Computed values

SrTiF6 (space group #225) | r2SCAN (remark: has imaginary modes) | highest phonon frequency 685 cm-1 | highest longitudinal phonon frequency at gamma 685 cm-1
Mg3HfZr2N6 (space group #12) | r2SCAN | rms displacement at 298 K (Zr, a) 0.059 Å | rms displacement at 298 K (Zr, b) 0.052 Å | rms displacement at 298 K (Zr, c) 0.060 Å | rms displacement at 298 K (N, a) 0.062 Å | rms displacement at 298 K (N, b) 0.061 Å | rms displacement at 298 K (N, c) 0.062 Å